Calculated properties

Compound  Symmetry  System  Functional  Remark  Harmonic wavenumber [cm-1]  Harmonic wavenumber (¹⁸O in place of ¹⁶O at the defect's O) [cm-1]  Harmonic wavenumber (¹³C in place of ¹²C at a C 1.40 Å from the defect's O) [cm-1]
4H-SiC  P6_3mc, no. 186  defect pair of O at an interstitial site and a Ti-on-Si substitution, 4H polytype, charge 0, Cs symmetry, local vibrational mode: the 2nd highest of 2, in a phonon gap  r²SCAN  its lab check passed, but had no case like this; the structure may be metastable in r2SCAN  681  674  670